DFT results

r2SCAN with HSE06 band edges run on ScAlTeO6 (space group P-31c, trigonal), Te-on-Al antisite defect (remark: further charges may be stable) finished: zero phonon line (electron capture at charge +2) = 2.68 eV, relaxation energy (electron capture at charge +2) = 1.09 eV, mean phonon energy (electron capture at charge +2) = 74 meV, lower bound on the Huang Rhys factor (electron capture at charge +2) = 14.6, classical barrier to nonradiative capture (electron capture at charge +2) = 0.59 eV, emission peak if radiative (electron capture at charge +2) = 1.60 eV
r2SCAN with HSE06 band edges run on RuAsTe (space group P2_1/c, monoclinic), Ru vacancy defect (remark: further charges may be stable) finished: zero phonon line (electron capture at charge 0) = 0.83 eV, relaxation energy (electron capture at charge 0) = 0.08 eV, emission peak if radiative (electron capture at charge 0) = 0.75 eV, emission width at 300 K (electron capture at charge 0) = 0.16 eV
r2SCAN with HSE06 band edges run on ordered Hf0.5Ti0.5O2 (space group P-1, triclinic), F replacing O, crystallographic site 2i, (x, y, z) = (0.22, 0.08, 0.88) finished: zero phonon line (hole capture at charge 0) = 3.91 eV, relaxation energy (hole capture at charge 0) = 0.59 eV, mean phonon energy (hole capture at charge 0) = 82 meV, lower bound on the Huang Rhys factor (hole capture at charge 0) = 7.2, classical barrier to nonradiative capture (hole capture at charge 0) = 4.63 eV, emission peak if radiative (hole capture at charge 0) = 3.31 eV
r2SCAN with HSE06 band edges run on AgZnPO4 (space group P2_1/c, monoclinic), Cl replacing O, 4e site (0.07, 0.12, 0.19) finished: zero phonon line (hole capture at charge -1) = 2.37 eV, relaxation energy (hole capture at charge -1) = 0.83 eV, mean phonon energy (hole capture at charge -1) = 55 meV, classical barrier to nonradiative capture (hole capture at charge -1) = 0.71 eV, emission peak if radiative (hole capture at charge -1) = 1.54 eV, emission width at 300 K (hole capture at charge -1) = 0.57 eV